Q: What does PBE give for an Y$_{\mathrm{Zr}}$ center in monoclinic ordered Zr$_{0.5}$Hf$_{0.5}$O$_{2}$ (#11) (substitution level 1/4)?
A: The total spin magnetic moment of the cell is 1 μ_B and the maximum site-projected spin moment is 0.497 μ_B.

Task: estimate the BLYP result for a Fe$_{\mathrm{Se}}^{0}$ center in hexagonal Fe$_{2}$Se$_{3}$O$_{9}$ (#176) (cell size N$_{atoms}$ = 28) (remark: not the ground state).
Answer: total spin magnetic moment of the cell 22 μ_B and maximum site-projected spin moment 3.886 μ_B

Task: estimate the rSCAN result for a neutral Ta vacancy in Ta2NbN3 (R32) (24-atom cell) (remark: doubtful: the moment doesn't fit the electron count, so bands are partly filled on this k-mesh).
Answer: total spin magnetic moment of the cell 1.248 μ_B and maximum site-projected spin moment 0.155 μ_B

Task: estimate the PBE+D3 result for a P$_{\mathrm{O}}$ center (site 2 of 2) in orthorhombic SnO$_{2}$ (#65) (biaxial ε$_{∥}$ = -2.4% on (110), 6.25% P).
Answer: total spin magnetic moment of the cell 0.989 μ_B and maximum site-projected spin moment 0.760 μ_B

Q: What does PBE+D3(BJ) give for a N$_{\mathrm{O}}$ center (site 1 of 3) in rhombohedral AlInO$_{3}$ (#160) (16.7% N doping)?
A: The total spin magnetic moment of the cell is 1 μ_B and the maximum site-projected spin moment is 0.592 μ_B.

Q: What does PBE give for a P$_{\mathrm{Si}}$ center (site 7 of 11) in trigonal SnSi$_{11}$ (#156) (substitution level 1/44) (remark: doubtful)?
A: The total spin magnetic moment of the cell is 0.482 μ_B and the maximum site-projected spin moment is 0.019 μ_B.

Task: estimate the PBEsol result for a neutral V-on-Ga antisite in GaVC2 (R3m) (28-atom cell).
Answer: total spin magnetic moment of the cell 0.013 μ_B and maximum site-projected spin moment 0.002 μ_B

Q: What does PBEsol give for a Si$_{\mathrm{P}}$ center in β-ZrBaP$_{2}$O$_{8}$ (substitution level 1/6)?
A: The total spin magnetic moment of the cell is 1 μ_B and the maximum site-projected spin moment is 0.316 μ_B.

Q: What does LDA give for a Sb$_{\mathrm{Te}}$ center in a sheet of WTe$_{2}$ (with 7.14% antimony and +1% equibiaxial strain in the sheet plane) (remark: doubtful)?
A: The total spin magnetic moment of the cell is 0.007 μ_B and the maximum site-projected spin moment is 0.001 μ_B.

Task: estimate the r2SCAN+D3(BJ) result for a N$_{\mathrm{O}}$ center (site 3 of 4) in orthorhombic ZnSiO$_{3}$ (#44) (substitution level 1/30).
Answer: total spin magnetic moment of the cell 1 μ_B and maximum site-projected spin moment 0.554 μ_B

Task: estimate the PBE result for a V$_{\mathrm{Al}}^{0}$ center in AlYO$_{3}$ perovskite (cell size N$_{atoms}$ = 40).
Answer: total spin magnetic moment of the cell 3 μ_B and maximum site-projected spin moment 0.309 μ_B

Q: What does PBE give for a Cs$_{\mathrm{Rb}}^{0}$ center in cubic CrKRbCsF$_{6}$ (#216) (cell size N$_{atoms}$ = 40)?
A: The total spin magnetic moment of the cell is 12 μ_B and the maximum site-projected spin moment is 3.006 μ_B.